First-principles data

DFT-r2SCAN gives Sc at the Σ7 (321)[-111] symmetric tilt grain boundary in bcc Mo (substituting for Mo, 1.08 solute atoms per nm²) a closest Sc-Mo approach of 2.79 angstrom, a Q_Bader of solute Sc of 1.46 e and an expansion normal to the boundary relative to the clean boundary of 0.02 angstrom.